Simulation summary

DFT (r2SCAN) run on Ni₂Pd₅Pt₂ (C2/m, #12) finished: distance between the nearest nickel and palladium atoms = 2.67 angstrom, distance between the nearest nickel and platinum atoms = 2.68 angstrom, nearest-neighbour spacing d(Pd–Pd) = 2.70 angstrom, distance between the nearest palladium and platinum atoms = 2.70 angstrom
r2SCAN+rVV10 run on Fr2ThPo3 (C2/m) finished: distance between the nearest thorium and polonium atoms = 3.24 angstrom, distance between the nearest francium and polonium atoms = 3.73 angstrom
DFT (r2SCAN) run on S₄Ti₂V (C2/m, #12) finished: distance between the nearest titanium and sulfur atoms = 2.41 angstrom, distance between the nearest vanadium and sulfur atoms = 2.44 angstrom
r2SCAN+rVV10 run on C6H12PN3S (R3m) finished: distance between the nearest carbon and hydrogen atoms = 1.09 angstrom, distance between the nearest carbon and nitrogen atoms = 1.47 angstrom, distance between the nearest carbon and phosphorus atoms = 1.83 angstrom, distance between the nearest phosphorus and sulfur atoms = 1.96 angstrom
DFT (r2SCAN) run on Ca4AgAuN (Cmcm) finished: distance between the nearest calcium and nitrogen atoms = 2.38 angstrom, distance between the nearest calcium and silver atoms = 3.01 angstrom, distance between the nearest calcium and gold atoms = 3.03 angstrom
r2SCAN+rVV10 run on C₁₄H₁₆B₂F₄N₄ (P2₁/c, #14) finished: distance between the nearest carbon and hydrogen atoms = 1.08 angstrom, distance between the nearest carbon and nitrogen atoms = 1.33 angstrom, nearest-neighbour spacing d(C–C) = 1.38 angstrom, distance between the nearest boron and fluorine atoms = 1.39 angstrom
DFT (r2SCAN) run on In₅PdS₈ (F4̄3m, #216) finished: distance between the nearest palladium and sulfur atoms = 2.41 angstrom, distance between the nearest indium and sulfur atoms = 2.51 angstrom
DFT (r2SCAN) run on Pd₉Sn₄Sr₂ (P3̄m1, #164) finished: distance between the nearest palladium and tin atoms = 2.63 angstrom, nearest-neighbour spacing d(Pd–Pd) = 2.66 angstrom, distance between the nearest strontium and palladium atoms = 3.16 angstrom
DFT (r2SCAN) run on Ca₇InN₄ (Pbam, #55) finished: distance between the nearest calcium and nitrogen atoms = 2.33 angstrom, nearest-neighbour spacing d(In–In) = 3.60 angstrom
r2SCAN+rVV10 run on Ba₃EuI₈ (I4/mmm, #139) finished: distance between the nearest europium and iodine atoms = 3.46 angstrom, distance between the nearest barium and iodine atoms = 3.56 angstrom
DFT (r2SCAN) run on Al₃Cu₁₀ (P6₃/m, #176) finished: distance between the nearest copper and aluminum atoms = 2.55 angstrom, nearest-neighbour spacing d(Cu–Cu) = 2.55 angstrom
r2SCAN+rVV10 run on Ba₂GaSe₅Ti (Cmc2₁, #36) finished: distance between the nearest gallium and selenium atoms = 2.35 angstrom, distance between the nearest titanium and selenium atoms = 2.48 angstrom, distance between the nearest barium and selenium atoms = 3.23 angstrom
r2SCAN+rVV10 run on Sr4HgI8 (Cm) finished: distance between the nearest strontium and iodine atoms = 3.25 angstrom, distance between the nearest mercury and iodine atoms = 4.05 angstrom
DFT (r2SCAN) run on Cu2GaAlO2(AsO4)2 (P21) finished: distance between the nearest arsenic and oxygen atoms = 1.68 angstrom, distance between the nearest aluminum and oxygen atoms = 1.75 angstrom, distance between the nearest gallium and oxygen atoms = 1.82 angstrom, distance between the nearest copper and oxygen atoms = 1.93 angstrom
r2SCAN+rVV10 run on K₂MgPa₂Se₆ (C2/m, #12) finished: distance between the nearest magnesium and selenium atoms = 2.79 angstrom, distance between the nearest protactinium and selenium atoms = 2.86 angstrom, distance between the nearest potassium and selenium atoms = 3.28 angstrom
DFT (r2SCAN) run on K₄O₉Si₃Sr (Ama2, #40) finished: distance between the nearest silicon and oxygen atoms = 1.59 angstrom, distance between the nearest strontium and oxygen atoms = 2.39 angstrom, distance between the nearest potassium and oxygen atoms = 2.57 angstrom
DFT (r2SCAN) run on ScPd9Zn2 (P4/mmm) finished: distance between the nearest palladium and zinc atoms = 2.71 angstrom, nearest-neighbour spacing d(Pd–Pd) = 2.73 angstrom, distance between the nearest scandium and palladium atoms = 2.76 angstrom
r2SCAN+rVV10 run on Br₄Cl₂K₂Ru (C2/m, #12) finished: distance between the nearest ruthenium and chlorine atoms = 2.30 angstrom, distance between the nearest ruthenium and bromine atoms = 2.51 angstrom, distance between the nearest potassium and chlorine atoms = 3.23 angstrom
DFT (r2SCAN) run on LaNiSi (I4₁md, #109) finished: distance between the nearest nickel and silicon atoms = 2.36 angstrom, distance between the nearest lanthanum and nickel atoms = 3.06 angstrom
r2SCAN+rVV10 run on I₁₂La₆OsSr (R3̄, #148) finished: distance between the nearest lanthanum and osmium atoms = 2.86 angstrom, distance between the nearest lanthanum and iodine atoms = 3.25 angstrom, distance between the nearest strontium and iodine atoms = 3.26 angstrom
DFT (r2SCAN) run on AsPd₆Zn₂ (P4₂/mnm, #136) finished: distance between the nearest palladium and arsenic atoms = 2.51 angstrom, distance between the nearest palladium and zinc atoms = 2.56 angstrom
DFT (r2SCAN) run on Ac2AgO4 (I4/mmm) finished: distance between the nearest silver and oxygen atoms = 2.12 angstrom, distance between the nearest actinium and oxygen atoms = 2.49 angstrom
DFT (r2SCAN) run on La₃PdSi₃ (C2/m, #12) finished: nearest-neighbour spacing d(Si–Si) = 2.38 angstrom, distance between the nearest palladium and silicon atoms = 2.54 angstrom, distance between the nearest lanthanum and silicon atoms = 3.05 angstrom
r2SCAN+rVV10 run on Ca(N₃)₂·2H₂O (P2₁/c, #14) finished: distance between the nearest oxygen and hydrogen atoms = 0.99 angstrom, nearest-neighbour spacing d(N–N) = 1.15 angstrom, distance between the nearest calcium and oxygen atoms = 2.46 angstrom